r2SCAN+rVV10 predicts that one Pt atom on free-standing monolayer 1T-TiS2 with one S vacancy in the upper face (where it lands from above) has a net Bader charge of Pt of -0.71 e, a μ_Pt (Hirshfeld) of 0.00 Bohr magnetons, a M_tot of 0 Bohr magnetons and a d_min(Pt–Ti) of 2.50 Å.